DFT results

| formula | space group | case | functional | remark | formation energy for EF in the middle of the band gap [eV] | energetically most favorable charge state, Fermi level halfway between VBM and CBM [e] |
|---|---|---|---|---|---|---|
| tetragonal hafnium silicate | I4_1/amd | N-on-O substitution, chemical potentials referenced to the elemental phases | rev-vdW-DF2 with HSE06 band edges | not checked against measurements | 4.25 | -1 |